DD-r²SCAN gives Ga-site Zn next to a vacancy on the Ga sublattice in α-GaN (total magnetic moment 1 μB for q = +1 and 0 μB for q = 0) (remark: the same atoms are lower as another defect; such values missed their lab check) a photoluminescence linewidth at 0 K for recombination of a conduction-band electron with the defect in charge state +1 of 0.43 eV.